Calculated properties

According to HSE06, a Si–vacancy defect pair (Si_Hf–V_O) in zircon-type hafnium silicate (charge -1, spin 1/2, about C1 symmetry, nucleus: O with 1 Si at 1.61 Å and 1 Hf at 2.16 Å, 2.38 Å from the atom with the most spin) has a ¹⁷O hyperfine coupling (Axx + Ayy + Azz)/3 of -90.2 MHz, an electron–nuclear dipolar coupling constant T for ¹⁷O (A∥ = A_iso + 2T) of -8.22 MHz, a quadrupolar coupling constant χ of oxygen-17 of 2.86 MHz, an electric field gradient asymmetry parameter of 0.76, a N↑ − N↓ in the atom's Voronoi cell of 0.066 electrons and a s contribution to the site's PAW-sphere spin magnetisation of 0.010 electrons. At the DD-PBE0 on HSE06 geometries level, an Al–Y defect pair (Al_Hf–Y_Hf) in ferroelectric orthorhombic hafnia (charge -1, spin 1/2, about C1 symmetry, nucleus: O with 1 Al at 1.90 Å, 1 Hf at 2.29 Å and 1 Y at 2.56 Å, with the most spin) (remark: this charge is never the stable one; the electron may be partly the host's own) shows a ¹⁷O hyperfine coupling (Axx + Ayy + Azz)/3 of -47.8 MHz, an electron–nuclear dipolar coupling constant T for ¹⁷O (A∥ = A_iso + 2T) of -106 MHz, a quadrupolar coupling constant χ of oxygen-17 of -11.2 MHz and a N↑ − N↓ in the atom's Voronoi cell of 0.690 electrons. According to DD-PBE0 on HSE06 geometries, an Y–Zr defect pair (Y_Al–Zr_Al) in alpha-aluminum oxide (space group R-3c) (charge 0, spin 1/2, about C3 symmetry, nucleus: O with 3 Al at 1.81 to 1.96 Å and 1 Y at 2.08 Å, 4.07 Å from the atom with the most spin, mean of 3 alike) has a ¹⁷O hyperfine coupling (Axx + Ayy + Azz)/3 of -1.48 MHz, an electron–nuclear dipolar coupling constant T for ¹⁷O (A∥ = A_iso + 2T) of -0.62 MHz, a quadrupolar coupling constant χ of oxygen-17 of 3.32 MHz and a N↑ − N↓ in the atom's Voronoi cell of 0.004 electrons. According to HSE06, an Y–Y defect pair (Y_Ti–Y_Ti) in anatase (titanium dioxide) (charge -1, spin 1/2, about C1 symmetry, nucleus: O with 2 Ti at 2.05 to 2.25 Å and 1 Y at 2.37 Å, with the most spin) has a ¹⁷O hyperfine coupling (Axx + Ayy + Azz)/3 of -47.5 MHz, an electron–nuclear dipolar coupling constant T for ¹⁷O (A∥ = A_iso + 2T) of -131 MHz, a quadrupolar coupling constant χ of oxygen-17 of -14.9 MHz, an electric field gradient asymmetry parameter of 0.29, a N↑ − N↓ in the atom's Voronoi cell of 0.903 electrons and a s contribution to the site's PAW-sphere spin magnetisation of 0.013 electrons. At the PBEsol on HSE06 geometries level, a Nb–Zn defect pair (Nb_Sn–Zn_Sn) in rutile tin dioxide (space group P4₂/mnm) (charge +1, spin 1, about C1 symmetry, nucleus: O with 2 Sn at 2.15 to 2.17 Å and 1 Zn at 2.32 Å, with the most spin) (remark: not a gapped ground state in this method) shows a ¹⁷O hyperfine coupling (Axx + Ayy + Azz)/3 of -10.9 MHz, an electron–nuclear dipolar coupling constant T for ¹⁷O (A∥ = A_iso + 2T) of -42.2 MHz, a quadrupolar coupling constant χ of oxygen-17 of -6.15 MHz and a N↑ − N↓ in the atom's Voronoi cell of 0.603 electrons. At the r2SCAN on HSE06 geometries level, Ge on Zr's site next to Sr on Zr's site in monoclinic ZrO2 (space group P21/c) (charge -1, spin 1/2, about C1 symmetry, nucleus: O with 1 Ge at 1.85 Å, 1 O at 2.12 Å, 1 Zr at 2.17 Å and 1 Sr at 2.54 Å, 2.12 Å from the atom with the most spin) (remark: this charge is never the stable one; in a test radical the isotropic part was over 25% off the all-electron value) shows a ¹⁷O hyperfine coupling (Axx + Ayy + Azz)/3 of -86.7 MHz and an electron–nuclear dipolar coupling constant T for ¹⁷O (A∥ = A_iso + 2T) of -74.9 MHz. At the DD-PBE0 on HSE06 geometries level, a Ga–N defect pair (Ga_Hf–N_O) in ordered Hf₀.₅Zr₀.₅O₂ (space group Pc) (polar orthorhombic phase, Hf and Zr in alternate (001) planes, charge +3, spin 1/2, on the O site with 1 Hf and 2 Zr at a mean 2.11 Å, about C1 symmetry, nucleus: O with 2 Zr at 2.05 to 2.17 Å and 1 Hf at 2.12 Å, 3.92 Å from the atom with the most spin) shows a ¹⁷O hyperfine coupling (Axx + Ayy + Azz)/3 of -1.75 MHz, an electron–nuclear dipolar coupling constant T for ¹⁷O (A∥ = A_iso + 2T) of -1.02 MHz, a quadrupolar coupling constant χ of oxygen-17 of 2.09 MHz and a N↑ − N↓ in the atom's Voronoi cell of 0.005 electrons. According to HSE06, an Al–Ti defect pair (Al_Mg–Ti_Mg) in magnesium oxide (space group Fm-3m) (charge 0, spin 3/2, about C2v symmetry, nucleus: O with 5 Mg at 2.00 to 2.10 Å and 1 Ti at 2.23 Å, 2.23 Å from the atom with the most spin, mean of 2 alike, the higher in isotropic coupling's size of 2 such) has a ¹⁷O hyperfine coupling (Axx + Ayy + Azz)/3 of -3.53 MHz, an electron–nuclear dipolar coupling constant T for ¹⁷O (A∥ = A_iso + 2T) of 1.25 MHz, a quadrupolar coupling constant χ of oxygen-17 of -0.10 MHz, a N↑ − N↓ in the atom's Voronoi cell of 0.070 electrons, a s contribution to the site's PAW-sphere spin magnetisation of 0.001 electrons and a Np↑ − Np↓ in the atom's PAW sphere of 0.015 electrons. At the PBEsol on HSE06 geometries level, an Ag–vacancy defect pair (Ag_Zn–V_O) in wurtzite zinc oxide (charge +2, spin 1/2, about Cs symmetry, nucleus: O with 3 Zn at 1.94 to 2.00 Å and 1 Ag at 2.04 Å, 2.04 Å from the atom with the most spin, mean of 2 alike) shows a ¹⁷O hyperfine coupling (Axx + Ayy + Azz)/3 of -7.90 MHz, an electron–nuclear dipolar coupling constant T for ¹⁷O (A∥ = A_iso + 2T) of -18.7 MHz, a quadrupolar coupling constant χ of oxygen-17 of -1.75 MHz and a N↑ − N↓ in the atom's Voronoi cell of 0.117 electrons. At the PBEsol on HSE06 geometries level, a Zr–vacancy defect pair (Zr_La–V_O) in hexagonal lanthana (space group P-3m1) (charge +2, spin 1/2, on the O site with 4 La at a mean 2.39 Å, about C3v symmetry, nucleus: O with 6 La at 2.63 to 2.80 Å, 2.63 Å from the atom with the most spin, mean of 3 alike) shows a ¹⁷O hyperfine coupling (Axx + Ayy + Azz)/3 of -2.84 MHz, an electron–nuclear dipolar coupling constant T for ¹⁷O (A∥ = A_iso + 2T) of -0.91 MHz, a quadrupolar coupling constant χ of oxygen-17 of 0.45 MHz and a N↑ − N↓ in the atom's Voronoi cell of 0.032 electrons. At the PBEsol on HSE06 geometries level, O on N's site next to a vacancy of B in BN (space group F-43m) (charge 0, spin 1, about C3v symmetry, nucleus: O with 3 B at 1.53 Å, part of the defect, 2.8 Å from the atom with the most spin) shows a ¹⁷O hyperfine coupling (Axx + Ayy + Azz)/3 of 2.17 MHz, an electron–nuclear dipolar coupling constant T for ¹⁷O (A∥ = A_iso + 2T) of 0.07 MHz, a quadrupolar coupling constant χ of oxygen-17 of 7.99 MHz and a N↑ − N↓ in the atom's Voronoi cell of 0.006 electrons. According to HSE06, a Sc substitutional on Y (Sc_Y) in cubic yttria (space group Ia-3) (charge +1, spin 1/2, on the Y site with 6 O at a mean 2.28 Å, about C1 symmetry, nucleus: O with 1 Sc at 2.18 Å and 3 Y at 2.27 to 2.38 Å, 2.85 Å from the atom with the most spin) has a ¹⁷O hyperfine coupling (Axx + Ayy + Azz)/3 of -7.71 MHz, an electron–nuclear dipolar coupling constant T for ¹⁷O (A∥ = A_iso + 2T) of -10.3 MHz, a quadrupolar coupling constant χ of oxygen-17 of 1.38 MHz, an electric field gradient asymmetry parameter of 0.75, a N↑ − N↓ in the atom's Voronoi cell of 0.060 electrons and a s contribution to the site's PAW-sphere spin magnetisation of 0.001 electrons.